Calculated properties

DFT (r2SCAN) gives cubic AmHg$_{2}$Cd in Fm$\bar{3}$m, cubic an average net Bader charge per Am atom of 1.23 e, an average net Bader charge per Hg atom of -0.66 e and an average net Bader charge per Cd atom of 0.09 e.
DFT (r2SCAN) predicts that trigonal V$_{2}$C in P$\bar{3}$m1, trigonal has an electronic density of states at the Fermi level N(E$_{F}$) of 0.35 per eV per atom.
r2SCAN+rVV10 predicts that monoclinic AgTe in C2/m, monoclinic has a silver 4d density of states at the Fermi energy per eV per silver atom of 0.10, a tellurium 5s density of states at the Fermi energy per eV per tellurium atom of 0.016 and a tellurium 5p density of states at the Fermi energy per eV per tellurium atom of 0.66.
DFT (r2SCAN) gives cubic MnCoRhZn in F$\bar{4}$3m, cubic an unscreened Drude plasma energy of 3.71 eV, a lowest plasmon energy of 14.37 eV, an α$_{s}$ (opaque sample) of 41 %, a visible transmittance T$_{vis}$ at a film thickness of 10 nm of 19 % and an interband ε$_{2}$ averaged over 800–2500 nm of 35.
DFT (r2SCAN) gives tetragonal Co$_{2}$GaGe in P4/mmm, tetragonal a n(Co 3d) per atom summed over filled states of 8.0, a DOS-weighted average of E − E$_{F}$ over occupied Co 3d states of -1.95 eV, a n(Ga 4s) per atom summed over filled states of 1.1, a DOS-weighted average of E − E$_{F}$ over occupied Ga 4s states of -7.95 eV, a n(Ga 4p) per atom summed over filled states of 2.3 and a DOS-weighted average of E − E$_{F}$ over occupied Ga 4p states of -4.97 eV.
r2SCAN shifted to the HSE06 gap predicts that Ba2PtO3 in Immm has a n$_{∞}$ of 2.25, a high-frequency dielectric constant ε$_{∞}$ of 5.05, a refractive index at 589 nm of 2.40, a birefringence in the long-wavelength limit of 0.116, a birefringence Δn at 589 nm of 0.218 and a direct-transition absorption onset at α = 1 × 10⁴ cm⁻¹ of 2.33 eV.
r2SCAN+rVV10 gives triclinic NaBi$_{2}$Cl$_{7}$ in P$\bar{1}$, triclinic a volume of 28 Å^3/atom.
r2SCAN+U gives V(PO4)(OH) in C2/c a net magnetization of 0.14 T.
r2SCAN+U+rVV10 predicts that monoclinic Tl$_{3}$NiCl$_{6}$ in P2$_{1}$/c, monoclinic has an electronic density of states at the Fermi level N(E$_{F}$) of 0.13 per eV per atom.
DFT (r2SCAN) gives orthorhombic Mg$_{3}$Zn$_{2}$Ga$_{3}$ in Cmcm, orthorhombic an average net Bader charge per Mg atom of 1.56 e, an average net Bader charge per Zn atom of -0.74 e and an average net Bader charge per Ga atom of -1.06 e.
DFT (r2SCAN) gives cubic HfCo$_{4}$Ni in F$\bar{4}$3m, cubic an E$_{f}$ of -0.1 eV per atom.
DFT (r2SCAN) predicts that monoclinic TlV$_{5}$S$_{8}$ in Cm, monoclinic has a single-crystal elastic constant C46 of 12.0 GPa.